First-principles data

crystal & space group & theory & result \\
\hline
Nb₂Mn₃Ir & P6₃/mmc & r²SCAN & net magnetization 0.00 Bohr magnetons per atom \\
Zn2FeTaO6 & P21/m & r2SCAN+U & occupation n_3d per Zn atom 9.9; DOS-weighted average of E − E_VBM over occupied Zn 3d states -4.78 eV; occupation n_3d per Fe atom 5.6; DOS-weighted average of E − E_VBM over occupied Fe 3d states -5.66 eV; occupation n_5d per Ta atom 2.4; DOS-weighted average of E − E_VBM over occupied Ta 5d states -4.33 eV \\
Li₂AgCrCl₆ & R3 & r2SCAN+U shifted to the HSE06 gap & refractive index extrapolated to infinite wavelength 1.93; high-frequency dielectric constant ε∞ 3.72; refractive index at a wavelength of 589 nm 2.01; long-wavelength birefringence 0.014; birefringence value (Δn) at λ = 589 nm 0.020; V-number 13 \\
Ti₂Pd₃Cu₃ & R32 & r²SCAN & average QTAIM atomic volume of Ti 9.8 Å3; average QTAIM atomic volume of Pd 17.5 Å3; average QTAIM atomic volume of Cu 13.2 Å3 \\